DFT results

1. PZO (Pba2, orthorhombic), electrons as charge carriers: HSE06+SOC Seebeck coefficient (1e+18 cm⁻³ doping, 300 K) -468 μV/K, Seebeck coefficient (1e+19 cm⁻³ doping, 300 K) -275 μV/K, Seebeck coefficient (1e+20 cm⁻³ doping, 300 K) -109 μV/K, Seebeck coefficient (1e+21 cm⁻³ doping, 300 K) -27 μV/K